First-principles data

| Compound | Space group | System | Theory | Remark | E − E(C2/m order, 71% unlike pairs) [meV atom⁻¹] |
|---|---|---|---|---|---|
| YScInN₃ | C2/m | ordering with C2/m symmetry, 57% of pairs unlike | WC | doubtful: it includes the strain energy of another functional's geometry | -12.12 |